Computed values

the gas-phase reaction AlCl2(NHtBu) → AlCl2(NH2) + Me2C=CH2 was studied in PBE0-D3(BJ) (remark: not checked against measurements), where its ΔrH(298 K) equals 65.2 kJ mol⁻¹ and its reaction entropy at 298 K and 1 bar equals 181 J/(mol K).